First-principles data

Within rVV10, triclinic Sn₃PtS₄Se₂Te₂ (space group P1, no. 1) is found to have a formation enthalpy of -0.35 eV per atom.
Within DFT-LDA, WRu2Cu (space group Fm-3m) is found to have a near-Fermi-level density of states (DOS, window half-width ≈ 0.2 eV) of 1.042 states/eV per atom and a mean carrier speed at the Fermi energy of 3.255 10⁵ m/s.